{"formula": "V3CAs", "sg": "#63", "xc": "r²SCAN", "remark": "metallic, and in good metals electrons carry most of the heat", "bulk over shear modulus": 2.35, "longitudinal sound speed [km/s]": 6.89, "transverse sound speed [km/s]": 3.59, "mean sound speed [km/s]": 4.02, "Debye temperature [K]": 523, "minimum lattice thermal conductivity [W/(m K)]": 1.5}
{"formula": "La3Ni4Zn2 intermetallic", "sg": "#12", "xc": "r²SCAN", "elastic constant (C44) [GPa]": 32.7, "elastic constant (C55) [GPa]": 22.1, "elastic constant (C66) [GPa]": 18.0, "elastic constant (C15) [GPa]": -7.8, "elastic constant (C25) [GPa]": -5.3, "elastic constant (C35) [GPa]": 7.1}
{"formula": "lanthanum ruthenium germanide La5Ru3Ge2", "sg": "#199", "xc": "r²SCAN", "colour CIELAB (L*)": 79, "colour CIELAB (a*)": 0.00, "colour CIELAB (b*)": 3, "colour CIELAB (C*)": 3}
{"formula": "calcium nickel copper arsenide Ca2Ni3CuAs4", "sg": "#115", "xc": "r²SCAN", "field gradient Vzz (Ca) [×10²¹ V/m²]": 0.63, "field gradient's asymmetry (Ca)": 0.44, "quadrupole coupling size (Ca) [MHz]": 0.626, "highest NQR line (Ca) [MHz]": 0.131, "field gradient Vzz (Cu) [×10²¹ V/m²]": 0.30, "field gradient's asymmetry (Cu)": 0.00}
{"formula": "GaCu2SbS4", "sg": "#31", "xc": "r²SCAN", "mean Bader charge (Cu) [e]": 0.55, "mean Bader charge (Ga) [e]": 1.28, "mean Bader charge (Sb) [e]": 1.18, "mean Bader charge (S) [e]": -0.89}
{"formula": "C12H18O5", "sg": "#7", "xc": "HSE", "calculated least direct gap [eV]": 4.70, "calculated band gap with spin-orbit coupling [eV]": 4.70}
{"formula": "VSbF2", "sg": "#12", "xc": "r²SCAN+U+rVV10", "states at the Fermi level [per eV per atom]": 0.22}
{"formula": "rubidium nickel rhodium bromide RbNiRhBr6", "sg": "#149", "xc": "r²SCAN+U+rVV10 shifted to the HSE06 gap", "refractive index at long wavelengths": 2.01, "electronic permittivity": 4.04, "refractive index at 589 nm": 2.12, "birefringence at long wavelengths": 0.096, "birefringence at 589 nm": 0.140, "Abbe number": 10}